Calculated properties

non-crystalline In-Zn oxide of metal composition In:Zn = 1:3, O atom (bonded to 2 In and 2 Zn; 3.97 Å from the defect) at interstitial H (charge -1; as a hydroxyl; nearest metals Zn at 2.4 Å, In at 2.5 Å, Zn at 2.6 Å, In at 2.6 Å and Zn at 2.8 Å)
functional: HSE06 on r2SCAN geometries
remark: such values missed their lab check; a learned potential made the glass; metals trap two of the electrons, and in HSE06 such forms are almost never as stable as charge +1; includes a lasting rearrangement of the glass
quadrupole coupling C_Q of ¹⁷O: 3.01 MHz

chlorinated monoclinic HfO2(-111), with 9.2 Cl per nm², reaction HfI3* + Cl* → Hf vacancy + HfClI3(g) at a top Hf atom (originally bonded to 4 O and 3 Cl), 1.31 nm² cell
functional: r2SCAN+rVV10
remark: not checked against measurements; includes the strain of a crowded layer; may include a rearrangement of the surface
desorption energy of the etch product: 1.50 eV

2H-MoSe$_{2}$, interstitial Al
functional: r2SCAN+rVV10 with HSE06 band edges
remark: a lower state may be missing; such peaks were too low in GaN
emission peak if radiative (electron capture at charge +2): 0.97 eV

the reaction Ta(N(CH3)2)2N* + H* → Ta(N(CH3)2)N* + HN(CH3)2* on N-terminated ε-TaN(10-11)
functional: r2SCAN+rVV10//rev-vdW-DF2
remark: this method puts whole depositions too far uphill
reaction energy (each species adsorbed separately): 1.36 eV

(010)-oriented YF$_{3}$ surface, reaction Y(acac)3* → Y vacancy + Y(acac)3(g) at a top Y atom (originally bonded to 8 F), cell area 1.66 nm²
functional: r2SCAN+rVV10
remark: not checked against measurements; a state may be metastable
desorption energy of the etch product: 4.75 eV

free-standing (01-11) film of 6 cation layers cut from hexagonal (P-3m1) La2O3, 5 HF adsorbed per side per 55 Å², (2×1) surface unit cell, indices of the 3.9 × 3.9 × 6.1 Å bulk cell
functional: r2SCAN+rVV10
remark: not checked against measurements
mean cation Bader charge in cation layer 1 (counted from the surface, mean of both faces): 2.21 e
mean cation Bader charge in cation layer 2 (counted from the surface, mean of both faces): 2.12 e
mean cation Bader charge in cation layer 3 (counted from the surface, mean of both faces): 2.09 e

a-InGaZnO$_{4}$ cooled at a rate of 270 × 10¹² K/s, Ga atom (bonded to 5 O at 1.90 to 2.02 Å), quenched sample no. 6, free of defects
functional: LAK on r2SCAN geometries
remark: such values missed their lab check; a learned potential made the glass
quadrupole coupling C_Q of ⁷¹Ga: 18.4 MHz

amorphous In-Ga oxide (In:Ga = 1:2), Ga atom (bonded to 4 O; 3.71 Å from the defect) at an O vacancy holding one H (charge +1; as H on metal; the missing O was bonded to 4 In; nearest metals In at 2.1 Å, In at 2.2 Å, In at 2.3 Å, Ga at 3.3 Å and In at 3.6 Å)
functional: HSE06 on r2SCAN geometries
remark: such values missed their lab check; a learned potential made the glass
quadrupole coupling C_Q of ⁷¹Ga: 22.5 MHz

(111) surface of iridium with 25% of its fcc hollows occupied by oxygen in a 2×2 superstructure, C atom (in C9H15Pt; bonded to 3 H and Pt; 5.4 Å above the adsorbate-free surface's top heavy atom) of the adsorbed product of the step Pt(MeCp)Me3 → C9H15Pt* + H* (Pt(MeCp)Me3 dissociates at a C-H bond of the ring's methyl), areal coverage of 0.98 per square nanometer
functional: PBEsol ΔSCF on r2SCAN+rVV10 geometries
remark: its lab check passed, but had no case like this; the product may have lower forms; a charge-transfer final state, so the main line may lie higher
core-level C 1s binding energy (from the Fermi level, calibrated to one measured line): 284.15 eV

adsorbate-free In$_{2}$O$_{3}$(111) (bixbyite), reaction In* + 3 CH3COOH(g) → In vacancy holding 3 H + In(CH3COO)3(g) at a top In atom (originally bonded to 5 O), cell area 1.78 nm²
functional: rev-vdW-DF2//r2SCAN+rVV10
remark: r2SCAN+rVV10 missed its lab check on which materials etch
overall reaction energy per atom removed: -0.84 eV

cubic Ta (space group Im-3m), unsupported 0.66-nm-thick nanosheet with (100) faces, made, 4-atomic-layer film with current flowing along [011] at 300 K
functional: r2SCAN
remark: not checked against measurements
ballistic conductance per width (Fermi level shifted by -0.2 eV): 7.66 G₀/nm
ballistic conductance per width (Fermi level shifted by -0.1 eV): 5.62 G₀/nm
ballistic conductance per width (Fermi level shifted by +0.1 eV): 7.55 G₀/nm
ballistic conductance per width (Fermi level shifted by +0.2 eV): 9.77 G₀/nm

gas-phase dissociative ionization e⁻ + HfCp2(OMe) → HfCp2 + OCH3⁺ (rearranged) + 2 e⁻
functional: B2GP-PLYP-D3(BJ)//ωB97X-D3(BJ)
remark: not checked against measurements; a ground state's spin is unsure
thermochemical threshold energy at 0 K: 12.32 eV

ZnCl2 adsorbed on hydroxylated α-Al2O3(0001), with 15.3 bridging OH per nm², coverage 0.73 per nm², intact
functional: ωB97M-V//r2SCAN+rVV10
remark: not checked against measurements
adsorption energy (negative if bound): -1.84 eV

substitutional B on the W site in amorphous W$_{2}$N, sample mean, one value per site
functional: r2SCAN
remark: a learned potential made the glass
Bader charge of B: -0.60 e
Bader volume of B: 10.1 Å³
magnetic moment of B: 0.0 μB
distance from B to its nearest atom: 2.10 Å

4H-SiC, Ti–vacancy defect pair (Ti$_{Si}$–V$_{C}$), hk configuration, C(h) and Si(k) sites, total magnetic moment 1 μ_B for q = -1 and 0 μ_B for q = -2
functional: HSE06
remark: from an extrapolated curve; such barriers missed their lab check, and real ones can be far lower
classical capture barrier from the configuration-coordinate curves (hole capture at charge -2): 2.46 eV

aqueous reaction in which F⁻ breaks the Ge-Ge bond of the Ge model cluster Ge(GeH$_{3}$)F$_{2}$-GeH$_{3}$, 3 added explicit waters, c(etchant) = 1 mol/L, along the associative path
functional: LC-ωPBE-D3(BJ)/SMD//B3LYP-D4
remark: this method missed its lab check; the change with temperature is unreliable; B3LYP-D4 and ωB97M-V disagree, so the saddle may be misplaced; ωB97M-V's barriers for Ge and SiGe are far above those from measured etch rates
log10 of the Eyring rate per bond in s⁻¹ (80 °C, 1 mol/L of etchant): -10.7

tetragonal (P42/nmc) Hf0.5Zr0.5O2 with Ge on 6.25% of the cation sites and uncompensated vacancies on 1.56% of the O sites, stress-free, one quasi-random Hf15Zr15Ge2O63 cell
functional: HSE06 on r2SCAN+rVV10 geometries
remark: not checked against measurements; the tetragonal cell is distorted, and is tetragonal only on average
calculated band gap (counting any defect levels): 4.0 eV

free-standing Hf$_{0.5}$Zr$_{0.5}$O$_{2}$ slab (parent phase: tetragonal P42/nmc, orientation: (112), cation layers: 8), 3.6 × 3.6 × 5.2 Å cell setting, Hf/Zr ordered in alternate layers, 2 O removed per 37 Å² of each surface and 2 F added per atom removed
functional: r2SCAN+rVV10
remark: not checked against measurements; the k-mesh can miss a band edge
ionisation energy (mean of both faces): 9.54 eV
electron affinity (mean of both faces): 4.47 eV
calculated band gap (counting any surface states): 5.1 eV

the reaction CCHCHCHCHCC* + O* → CCHCHCCHCC* + OH* on Ru(10-15)
functional: RPBE//rev-vdW-DF2
remark: not checked against measurements
reaction energy (each species adsorbed separately): 0.29 eV

CHCHCHCHC(ads) → CHCHCCHC(ads) + H(ads) on the Co(0001) surface
functional: RPBE//rev-vdW-DF2
activation barrier from the adsorbed reactant: 0.74 eV

the aqueous oxidation of the Ge-H bond of Ge(GeH3)2(OH)-H (a cluster model of germanium) by peracetic acid, 3 further explicit waters, etchant at 1 mol/L, one-step oxidation
functional: ωB97M-V/SMD//B3LYP-D4
remark: this method missed its lab check
electronic energy of the reactant complex relative to the separated reactants: -42.1 kJ/mol
electronic energy of the product complex relative to the separated reactants: -433.9 kJ/mol

reaction Ni(iPr-dad)* → Ni* + iPr-dad* on Ni/Si-terminated NiSi(111), iPr-dad: 1,4-diisopropyl-1,4-diazabutadiene
functional: RPBE//rev-vdW-DF2
remark: this method puts whole depositions too far uphill; the surface itself rearranges
reaction energy (each species adsorbed separately): -0.43 eV

hexagonal Zr$_{5}$Sn$_{3}$P (space group P6$_{3}$/mcm), structure optimized with r2SCAN
functional: LAK + Boltzmann transport with a constant mean free path
remark: not checked against measurements
transverse orbital magnetoresistance Δρ/ρ (averaged over three axes, with field times mean free path at 100 T nm): 4.6 %
transverse orbital magnetoresistance Δρ/ρ (averaged over three axes, with field times mean free path at 1000 T nm): 94 %
longitudinal orbital magnetoresistance Δρ/ρ (averaged over three axes, with field times mean free path at 100 T nm): 2.2 %
longitudinal orbital magnetoresistance Δρ/ρ (averaged over three axes, with field times mean free path at 1000 T nm): 28 %

bare Si(001)-(2×1) surface, biaxial strain +3.0%, reaction P (second layer) + Si (top layer) → P (top layer) + Si (second layer) (direct exchange between the top two layers; the two bonded atoms swap places directly, with no adatom or vacancy to help), surface supercell of 2.51 nm²
functional: r2SCAN+rVV10
remark: a bare dimer is flat rather than buckled in some state; on this stretched face a flat dimer may be lower
zero-point correction to the activation barrier: -0.01 eV
zero-point correction to the reaction energy: 0.02 eV